SG4 run on tetragonal Y₄SiGeS₂ (space group No. 119) finished: near-Fermi-level density of states (DOS, window half-width ≈ 0.2 eV) = 0.218 states/eV per atom
r2SCAN meta-GGA run on monoclinic ZrNiZn₃ (space group No. 11) finished: near-Fermi-level density of states (DOS, window half-width ≈ 0.2 eV) = 0.534 states/eV per atom
mBEEF run on tetragonal HfZr₂Cu(110) surface (space group No. 123), 4.4 Å slab finished: near-Fermi-level density of states (DOS, window half-width ≈ 0.2 eV) = 1.026 states/eV per atom
r2SCAN meta-GGA run on orthorhombic MoCoNi₂(001) surface (space group No. 63), 8.3 Å slab finished: near-Fermi-level density of states (DOS, window half-width ≈ 0.2 eV) = 0.829 states/eV per atom
HSE06 hybrid DFT run on Sc3GaO (space group P63/mmc) finished: near-Fermi-level density of states (DOS, window half-width ≈ 0.2 eV) = 0.791 states/eV per atom
r²SCAN+SOC run on monoclinic Ba₂Mg₂ScBi₄(001) surface (space group No. 12), 7.2 Å slab (remark: doubtful) finished: near-Fermi-level density of states (DOS, window half-width ≈ 0.2 eV) = 0.371 states/eV per atom
r²SCAN+SOC run on SrAs (space group P-6m2), (11-20) surface, 7.2 Å film (remark: doubtful) finished: near-Fermi-level density of states (DOS, window half-width ≈ 0.2 eV) = 0.444 states/eV per atom
DFT (PBEsol) run on Nb3MoCN2 (space group Immm), (100) surface, 4.4 Å film (remark: doubtful) finished: near-Fermi-level density of states (DOS, window half-width ≈ 0.2 eV) = 0.521 states/eV per atom
HSE06 hybrid DFT run on La3GeS2 (space group Immm), (010) surface, 8.9 Å film finished: near-Fermi-level density of states (DOS, window half-width ≈ 0.2 eV) = 0.291 states/eV per atom
r2SCAN meta-GGA run on Au2Cu, (001) film, about 11 Å thick (remark: doubtful) finished: near-Fermi-level density of states (DOS, window half-width ≈ 0.2 eV) = 0.239 states/eV per atom
HISS run on tetragonal Nb₈Ni(100) surface (space group No. 139), 9.6 Å slab finished: near-Fermi-level density of states (DOS, window half-width ≈ 0.2 eV) = 0.751 states/eV per atom
r2SCAN meta-GGA run on trigonal PtAu₂(112̄0) surface (space group No. 164), 4.3 Å slab finished: near-Fermi-level density of states (DOS, window half-width ≈ 0.2 eV) = 0.769 states/eV per atom